Computed values

Q: What does r2SCAN+rVV10 give for a P4mm KNbO3(001) ferroelectric capacitor with SrO-terminated SrMoO3(001) top and bottom electrodes in short circuit (17 cation planes thick, ending in NbO2, cubic perovskite SrMoO3 strained to fit the film, abrupt single-domain model, planes counted from the interface that the polarization points away from) (remark: not checked against measurements)?
A: The electronic density of states D(EF) in cation layer 7 is 0.42 per eV per cation, the electronic density of states D(EF) in cation layer 8 is 0.0074 per eV per cation, the electronic density of states D(EF) in cation layer 9 is 0.73 per eV per cation, the electronic density of states D(EF) in cation layer 10 is 0.011 per eV per cation, the electronic density of states D(EF) in cation layer 11 is 0.90 per eV per cation and the electronic density of states D(EF) in cation layer 12 is 0.011 per eV per cation.

Q: What does r2SCAN+rVV10 give for an orthorhombic (Pca2_1) ZrO2(001) ferroelectric capacitor with Ti-terminated TiN(111) electrodes at zero bias (t = 8 cation layers, B1 TiN strain-matched to the film, abrupt monodomain model, P = 0 for cubic fluorite, P pointing from the first layer to the last) (remark: not checked against measurements)?
A: The electronic density of states D(EF) in cation layer 7 is 0.10 per eV per cation and the electronic density of states D(EF) in cation layer 8 is 0.33 per eV per cation.

Task: estimate the r2SCAN+rVV10 result for a shorted capacitor of tetragonal (P4mm) BaTiO3 (001) between Rh(001) electrodes (16 cation planes thick, ending in TiO2 below and BaO above, fcc Rh strained to fit the film, abrupt single-domain model, polarized toward the top interface, reached by spontaneous reversal from the opposite polarity, planes counted from the interface that the polarization points away from) (remark: not checked against measurements).
Answer: electronic density of states D(EF) in cation layer 7 1.5e-05 per eV per cation, electronic density of states D(EF) in cation layer 8 2.1e-07 per eV per cation, electronic density of states D(EF) in cation layer 9 3.1e-06 per eV per cation, electronic density of states D(EF) in cation layer 10 6.8e-08 per eV per cation, electronic density of states D(EF) in cation layer 11 4e-05 per eV per cation and electronic density of states D(EF) in cation layer 12 2.5e-06 per eV per cation

Q: What does r2SCAN+rVV10 give for an orthorhombic (Pca2_1) HfO2(001) ferroelectric capacitor with N-terminated MoN(0001) electrodes at zero bias (8 cation planes thick, NiAs-type MoN strained to fit the film, abrupt single-domain model, polarization counted from cubic fluorite, polarity named as it started, planes counted from the interface that the polarization points away from) (remark: not checked against measurements; the electrode is strained by up to 5.7%; the film didn't stay uniform, so its phase and any polarization are only the starting ones; an electrode reconstructed)?
A: The electronic density of states D(EF) in cation layer 7 is 0.0012 per eV per cation and the electronic density of states D(EF) in cation layer 8 is 0.020 per eV per cation.